Relaxed structures from a DFT study of NiCp(NO) adsorbed on Ni/Si-terminated NiSi(111) precovered with 2.6 Si per nm²

They can include metastable forms and reference structures, such as a clean host or a free molecule. Learned potentials proposed many of the starting structures, and made any amorphous part.

A slab (C5H5NNi43OSi51), relaxed in rev-vdW-DF2 with the first 51 atoms held:
106
Lattice="12.2077 0 0 -3.6401 9.4845 0 0 0 25" pbc="T T F"
Si 10.925 0.632 6
Si 5.643 3.794 6
Si 0.36 6.955 6
Ni 10.224 2.833 6.214
Ni 4.942 5.995 6.214
Ni -0.341 9.156 6.214
Si 5.426 0.475 6.349
Si 0.144 3.637 6.349
Si 7.069 6.798 6.349
Si 1.746 1.488 6.425
Si 8.671 4.65 6.425
Si 3.389 7.811 6.425
Ni 3.874 2.291 6.56
Ni -1.409 5.453 6.56
Ni 5.516 8.614 6.56
Si 8.455 1.331 6.774
Si 3.172 4.492 6.774
Si -2.11 7.654 6.774
Ni 6.365 2.25 7.511
Ni 1.083 5.412 7.511
Ni 8.008 8.573 7.511
Ni -0.119 1.743 7.78
Ni 6.806 4.905 7.78
Ni 1.523 8.066 7.78
Si 9.998 2.662 8.517
Si 4.716 5.824 8.517
Si -0.567 8.985 8.517
Ni 2.372 1.702 8.731
Ni 9.297 4.863 8.731
Ni 4.015 8.025 8.731
Si 6.102 0.357 8.942
Si 4.499 2.505 8.866
Si 0.82 3.518 8.942
Si -0.783 5.667 8.866
Si 7.745 6.68 8.942
Si 6.142 8.828 8.866
Ni 8.229 1.16 9.077
Ni 2.947 4.321 9.077
Ni -2.336 7.483 9.077
Si 0.603 0.2 9.291
Si 7.528 3.361 9.291
Si 2.246 6.522 9.291
Ni 10.721 1.119 10.028
Ni 5.438 4.28 10.028
Ni 0.156 7.441 10.028
Ni 4.236 0.612 10.296
Ni -1.046 3.773 10.296
Ni 5.879 6.934 10.296
Si 2.147 1.531 11.033
Si 9.072 4.692 11.033
Si 3.789 7.854 11.033
Ni 6.766 0.57 11.242
Ni 8.389 6.895 11.198
Ni 1.464 3.738 11.262
Si 5.224 2.379 11.383
Si -0.138 5.554 11.393
Si -1.694 7.713 11.421
Si 6.839 8.706 11.43
Si 8.902 1.365 11.452
Si 3.594 4.515 11.454
Ni 0.382 0.036 11.614
Ni 7.344 3.18 11.614
Ni 2.007 6.331 11.596
Si -0.312 2.236 11.78
Si 6.616 5.39 11.772
Si 1.32 8.562 11.788
Ni 2.848 0.016 12.58
Ni 9.84 3.169 12.611
Ni 4.446 6.257 12.682
Ni 3.398 2.524 12.762
Ni -2.014 5.758 12.775
Ni 4.989 8.838 12.816
Si 8.187 6.648 13.505
Si 6.578 0.246 13.55
Ni 5.831 2.386 13.64
Si 1.419 3.586 13.603
Ni 0.296 5.805 13.591
Ni 7.353 8.769 13.72
Si 2.473 6.348 13.913
Si 9.661 1.166 14.024
Ni -0.382 1.884 13.995
Si 7.94 2.847 14.017
Si 4.527 4.18 14.034
Ni 6.621 4.907 13.965
Si -1.049 7.58 14.024
Ni 1.113 8.235 13.984
Si -2.733 9.247 14.004
Si 4.262 0.923 14.377
Si -0.977 4.118 14.404
Si 5.898 7.113 14.372
Si 2.077 1.611 14.752
N 2.23 4.779 14.788
Si 8.997 4.811 14.812
Si 3.759 8.005 14.991
O 3.553 4.322 15.41
Ni 0.687 4.873 15.917
H -1.49 6.281 17.069
C -0.564 5.77 17.327
H 0.946 7.426 17.373
C 0.709 6.374 17.51
H -1.251 3.628 17.561
C -0.438 4.349 17.581
C 1.633 5.331 17.793
C 0.924 4.082 17.87
H 2.711 5.443 17.887
H 1.363 3.112 18.085

A slab (C5H5NNi43OSi51), relaxed in rev-vdW-DF2 with the first 51 atoms held:
106
Lattice="12.2077 0 0 -3.6401 9.4845 0 0 0 25" pbc="T T F"
Si 10.925 0.632 6
Si 5.643 3.794 6
Si 0.36 6.955 6
Ni 10.224 2.833 6.214
Ni 4.942 5.995 6.214
Ni -0.341 9.156 6.214
Si 5.426 0.475 6.349
Si 0.144 3.637 6.349
Si 7.069 6.798 6.349
Si 1.746 1.488 6.425
Si 8.671 4.65 6.425
Si 3.389 7.811 6.425
Ni 3.874 2.291 6.56
Ni -1.409 5.453 6.56
Ni 5.516 8.614 6.56
Si 8.455 1.331 6.774
Si 3.172 4.492 6.774
Si -2.11 7.654 6.774
Ni 6.365 2.25 7.511
Ni 1.083 5.412 7.511
Ni 8.008 8.573 7.511
Ni -0.119 1.743 7.78
Ni 6.806 4.905 7.78
Ni 1.523 8.066 7.78
Si 9.998 2.662 8.517
Si 4.716 5.824 8.517
Si -0.567 8.985 8.517
Ni 2.372 1.702 8.731
Ni 9.297 4.863 8.731
Ni 4.015 8.025 8.731
Si 6.102 0.357 8.942
Si 4.499 2.505 8.866
Si 0.82 3.518 8.942
Si -0.783 5.667 8.866
Si 7.745 6.68 8.942
Si 6.142 8.828 8.866
Ni 8.229 1.16 9.077
Ni 2.947 4.321 9.077
Ni -2.336 7.483 9.077
Si 0.603 0.2 9.291
Si 7.528 3.361 9.291
Si 2.246 6.522 9.291
Ni 10.721 1.119 10.028
Ni 5.438 4.28 10.028
Ni 0.156 7.441 10.028
Ni 4.236 0.612 10.296
Ni -1.046 3.773 10.296
Ni 5.879 6.934 10.296
Si 2.147 1.531 11.033
Si 9.072 4.692 11.033
Si 3.789 7.854 11.033
Ni 6.745 0.564 11.227
Ni 1.458 3.73 11.223
Ni 8.339 6.893 11.289
Si 8.875 1.358 11.429
Si -0.104 5.532 11.405
Si -1.738 7.635 11.386
Si 6.84 8.714 11.378
Si 5.194 2.371 11.457
Si 3.605 4.489 11.451
Ni 0.409 0.018 11.579
Ni 7.309 3.163 11.627
Ni 2.045 6.324 11.589
Si -0.317 2.23 11.796
Si 6.62 5.375 11.818
Si 1.368 8.541 11.781
Ni -0.754 9.391 12.466
Ni 9.789 3.146 12.577
Ni 4.534 6.3 12.555
Ni 3.358 2.5 12.836
Ni -1.97 5.712 12.825
Ni 5.006 8.859 12.771
Si 6.524 0.247 13.542
Si 1.311 3.479 13.515
Ni 0.503 5.568 13.643
Ni 7.458 8.799 13.573
Ni 5.679 2.348 13.798
Si -0.807 7.425 13.804
Si 1.037 0.059 13.947
Si 9.654 1.112 14.016
Ni -0.436 1.845 14.017
Si 7.842 2.676 13.991
Si 4.384 4.3 14.045
Ni 6.59 4.924 14.04
Si 2.659 6.001 13.989
Ni 1.315 8.031 13.986
Si 8.449 6.787 14.093
Si 5.989 7.159 14.213
Si 4.042 0.739 14.387
Si -1.006 4.034 14.391
Si 8.981 4.563 14.642
Si 3.811 7.921 14.8
N -1.906 8.198 15.021
Si 1.976 1.961 15.133
O 9.304 7.287 15.578
Ni -0.232 8.604 15.991
H 1.758 6.764 17.008
H 2.2 9.442 17.136
C 1.034 7.514 17.317
C 1.26 8.941 17.362
H -0.813 6.32 17.704
C -0.302 7.28 17.698
C 3.708 0.082 17.861
H 3.564 1.148 18.018
C -0.905 8.553 18.017
H -1.945 8.699 18.302

A slab (C5H5NNi43OSi51), relaxed in rev-vdW-DF2 with the first 51 atoms held:
106
Lattice="12.2077 0 0 -3.6401 9.4845 0 0 0 25" pbc="T T F"
Si 10.925 0.632 6
Si 5.643 3.794 6
Si 0.36 6.955 6
Ni 10.224 2.833 6.214
Ni 4.942 5.995 6.214
Ni -0.341 9.156 6.214
Si 5.426 0.475 6.349
Si 0.144 3.637 6.349
Si 7.069 6.798 6.349
Si 1.746 1.488 6.425
Si 8.671 4.65 6.425
Si 3.389 7.811 6.425
Ni 3.874 2.291 6.56
Ni -1.409 5.453 6.56
Ni 5.516 8.614 6.56
Si 8.455 1.331 6.774
Si 3.172 4.492 6.774
Si -2.11 7.654 6.774
Ni 6.365 2.25 7.511
Ni 1.083 5.412 7.511
Ni 8.008 8.573 7.511
Ni -0.119 1.743 7.78
Ni 6.806 4.905 7.78
Ni 1.523 8.066 7.78
Si 9.998 2.662 8.517
Si 4.716 5.824 8.517
Si -0.567 8.985 8.517
Ni 2.372 1.702 8.731
Ni 9.297 4.863 8.731
Ni 4.015 8.025 8.731
Si 6.102 0.357 8.942
Si 4.499 2.505 8.866
Si 0.82 3.518 8.942
Si -0.783 5.667 8.866
Si 7.745 6.68 8.942
Si 6.142 8.828 8.866
Ni 8.229 1.16 9.077
Ni 2.947 4.321 9.077
Ni -2.336 7.483 9.077
Si 0.603 0.2 9.291
Si 7.528 3.361 9.291
Si 2.246 6.522 9.291
Ni 10.721 1.119 10.028
Ni 5.438 4.28 10.028
Ni 0.156 7.441 10.028
Ni 4.236 0.612 10.296
Ni -1.046 3.773 10.296
Ni 5.879 6.934 10.296
Si 2.147 1.531 11.033
Si 9.072 4.692 11.033
Si 3.789 7.854 11.033
Ni 6.756 0.576 11.148
Ni 1.462 3.734 11.206
Ni 8.372 6.901 11.181
Si 5.177 2.389 11.439
Si 3.585 4.541 11.421
Si -1.702 7.679 11.441
Si 6.808 8.714 11.438
Si 8.873 1.412 11.453
Si -0.086 5.544 11.467
Ni 0.387 0.022 11.621
Ni 7.307 3.189 11.613
Ni 2.025 6.366 11.602
Si -0.308 2.24 11.77
Si 6.594 5.386 11.82
Si 1.3 8.562 11.795
Ni 4.493 6.329 12.541
Ni -0.799 9.482 12.59
Ni 3.311 2.607 12.815
Ni 9.654 3.16 12.813
Ni -1.955 5.715 12.784
Ni 4.965 8.927 12.824
Si 6.418 0.391 13.36
Si 8.123 6.679 13.44
Si 1.316 3.55 13.528
Ni 5.66 2.539 13.722
Ni 7.374 8.778 13.711
Ni 0.483 5.684 13.77
Ni -0.35 1.794 13.961
Si 4.278 4.446 14.033
Si 2.647 6.311 14.02
Ni 1.171 8.192 14.02
Si -2.669 9.169 14.004
Si 9.717 1.12 14.053
Ni 6.477 5.023 14.076
Si 7.746 2.892 14.297
Si -0.967 4.004 14.317
Si -1.018 7.391 14.264
Si 4.176 0.916 14.386
Si 5.744 7.234 14.363
Si 8.968 4.888 14.698
Si 1.986 1.673 14.849
Si 3.822 8.508 14.979
N 8.511 1.559 15.277
O 7.786 0.486 15.924
Ni -1.421 5.555 15.905
H 1.133 6.139 17.143
H -0.794 8.04 17.242
C 0.083 5.97 17.372
C -0.942 6.974 17.401
H -0.011 3.758 17.729
C -0.518 4.718 17.687
C -2.176 6.334 17.733
H 9.066 6.823 17.836
C 10.297 4.939 17.909
H 9.56 4.174 18.142

A slab (C5H5NNi43OSi51), relaxed in rev-vdW-DF2 with the first 51 atoms held:
106
Lattice="12.2077 0 0 -3.6401 9.4845 0 0 0 25" pbc="T T F"
Si 10.925 0.632 6
Si 5.643 3.794 6
Si 0.36 6.955 6
Ni 10.224 2.833 6.214
Ni 4.942 5.995 6.214
Ni -0.341 9.156 6.214
Si 5.426 0.475 6.349
Si 0.144 3.637 6.349
Si 7.069 6.798 6.349
Si 1.746 1.488 6.425
Si 8.671 4.65 6.425
Si 3.389 7.811 6.425
Ni 3.874 2.291 6.56
Ni -1.409 5.453 6.56
Ni 5.516 8.614 6.56
Si 8.455 1.331 6.774
Si 3.172 4.492 6.774
Si -2.11 7.654 6.774
Ni 6.365 2.25 7.511
Ni 1.083 5.412 7.511
Ni 8.008 8.573 7.511
Ni -0.119 1.743 7.78
Ni 6.806 4.905 7.78
Ni 1.523 8.066 7.78
Si 9.998 2.662 8.517
Si 4.716 5.824 8.517
Si -0.567 8.985 8.517
Ni 2.372 1.702 8.731
Ni 9.297 4.863 8.731
Ni 4.015 8.025 8.731
Si 6.102 0.357 8.942
Si 4.499 2.505 8.866
Si 0.82 3.518 8.942
Si -0.783 5.667 8.866
Si 7.745 6.68 8.942
Si 6.142 8.828 8.866
Ni 8.229 1.16 9.077
Ni 2.947 4.321 9.077
Ni -2.336 7.483 9.077
Si 0.603 0.2 9.291
Si 7.528 3.361 9.291
Si 2.246 6.522 9.291
Ni 10.721 1.119 10.028
Ni 5.438 4.28 10.028
Ni 0.156 7.441 10.028
Ni 4.236 0.612 10.296
Ni -1.046 3.773 10.296
Ni 5.879 6.934 10.296
Si 2.147 1.531 11.033
Si 9.072 4.692 11.033
Si 3.789 7.854 11.033
Ni 1.448 3.723 11.207
Ni 8.388 6.883 11.233
Ni 6.724 0.566 11.251
Si 8.867 1.346 11.419
Si 5.17 2.386 11.448
Si 3.576 4.48 11.424
Si -0.126 5.55 11.449
Si -1.692 7.696 11.427
Si 6.821 8.698 11.442
Ni 0.375 0.017 11.598
Ni 7.316 3.178 11.594
Ni 2.02 6.334 11.597
Si -0.307 2.229 11.789
Si 6.626 5.383 11.787
Si 1.322 8.545 11.794
Ni 9.804 3.139 12.517
Ni 4.515 6.266 12.488
Ni 2.833 0.008 12.622
Ni 4.952 8.88 12.807
Ni 3.317 2.557 12.917
Ni -1.97 5.772 12.869
Si 1.229 3.596 13.493
Si 6.625 0.355 13.601
Si 8.147 6.659 13.562
Ni 5.766 2.492 13.691
Ni 0.428 5.666 13.712
Ni 7.284 8.784 13.736
Si -2.779 9.13 13.915
Si 9.574 1.211 14.019
Ni -0.456 1.855 14.006
Si 7.917 2.983 13.977
Ni 6.47 4.986 13.994
Si 2.637 6.113 13.955
Ni 1.268 8.09 13.986
Si 4.31 4.357 14.067
Si -0.943 7.558 14.204
Si 4.338 0.83 14.254
Si -1.135 4.059 14.334
Si 5.749 7.167 14.313
Si 1.855 1.627 14.573
Si 8.903 4.908 14.981
Si 3.609 8.042 15.024
N 3.76 0.673 15.892
O 2.526 1.47 16.112
Ni -0.025 8.29 16.195
H 1.155 5.721 16.816
H -1.535 5.957 16.96
C 0.617 6.557 17.258
C -0.815 6.687 17.322
C 1.194 7.689 17.896
C -1.117 7.912 17.979
H 2.255 7.892 18.014
H -2.108 8.314 18.173
C 0.125 8.533 18.318
H 3.875 0.031 18.769

A slab (C5H5NNi43OSi51), relaxed in rev-vdW-DF2 with the first 51 atoms held:
106
Lattice="12.2077 0 0 -3.6401 9.4845 0 0 0 25" pbc="T T F"
Si 10.925 0.632 6
Si 5.643 3.794 6
Si 0.36 6.955 6
Ni 10.224 2.833 6.214
Ni 4.942 5.995 6.214
Ni -0.341 9.156 6.214
Si 5.426 0.475 6.349
Si 0.144 3.637 6.349
Si 7.069 6.798 6.349
Si 1.746 1.488 6.425
Si 8.671 4.65 6.425
Si 3.389 7.811 6.425
Ni 3.874 2.291 6.56
Ni -1.409 5.453 6.56
Ni 5.516 8.614 6.56
Si 8.455 1.331 6.774
Si 3.172 4.492 6.774
Si -2.11 7.654 6.774
Ni 6.365 2.25 7.511
Ni 1.083 5.412 7.511
Ni 8.008 8.573 7.511
Ni -0.119 1.743 7.78
Ni 6.806 4.905 7.78
Ni 1.523 8.066 7.78
Si 9.998 2.662 8.517
Si 4.716 5.824 8.517
Si -0.567 8.985 8.517
Ni 2.372 1.702 8.731
Ni 9.297 4.863 8.731
Ni 4.015 8.025 8.731
Si 6.102 0.357 8.942
Si 4.499 2.505 8.866
Si 0.82 3.518 8.942
Si -0.783 5.667 8.866
Si 7.745 6.68 8.942
Si 6.142 8.828 8.866
Ni 8.229 1.16 9.077
Ni 2.947 4.321 9.077
Ni -2.336 7.483 9.077
Si 0.603 0.2 9.291
Si 7.528 3.361 9.291
Si 2.246 6.522 9.291
Ni 10.721 1.119 10.028
Ni 5.438 4.28 10.028
Ni 0.156 7.441 10.028
Ni 4.236 0.612 10.296
Ni -1.046 3.773 10.296
Ni 5.879 6.934 10.296
Si 2.147 1.531 11.033
Si 9.072 4.692 11.033
Si 3.789 7.854 11.033
Ni 6.744 0.56 11.185
Ni 1.466 3.722 11.198
Ni 8.378 6.899 11.24
Si 8.865 1.34 11.424
Si -0.093 5.541 11.421
Si -1.683 7.693 11.426
Si 6.815 8.718 11.426
Si 5.164 2.391 11.467
Si 3.591 4.537 11.463
Ni 0.397 0.02 11.593
Ni 7.302 3.179 11.617
Ni 2.029 6.34 11.612
Si -0.314 2.225 11.787
Si 6.612 5.39 11.751
Si 1.332 8.554 11.775
Ni 9.787 3.121 12.518
Ni 2.889 0.011 12.574
Ni 4.432 6.315 12.726
Ni -1.964 5.707 12.792
Ni 3.335 2.611 12.88
Ni 4.985 8.885 12.91
Si 6.548 0.462 13.454
Si 1.237 3.501 13.485
Si 8.268 6.646 13.567
Ni 0.349 5.606 13.71
Ni 7.424 8.798 13.659
Ni 5.72 2.502 13.775
Ni 6.569 4.907 13.901
Ni -0.404 1.819 14.001
Si 7.914 2.925 14.007
Si -0.956 7.506 14.009
Ni 1.238 8.116 13.987
Si -2.649 9.203 13.974
Si 9.631 1.2 14.058
Si 2.444 5.886 14.13
Si -1.141 3.987 14.33
Si 4.393 4.355 14.269
Si 6.015 7.15 14.261
Si 4.232 0.856 14.408
Si 3.524 7.925 14.456
Si 2.032 1.648 14.783
Si 8.937 4.862 14.986
O 5.617 7.25 15.912
N 4.165 7.261 15.961
Ni 3.462 5.457 16.146
H 1.268 3.718 16.803
H 3.789 2.721 16.937
C 2.129 4.218 17.242
C 3.472 3.696 17.299
C 2.131 5.495 17.857
C 4.292 4.65 17.972
H 1.281 6.165 17.95
H 5.359 4.563 18.159
C 3.469 5.76 18.297
H 3.812 6.692 18.737
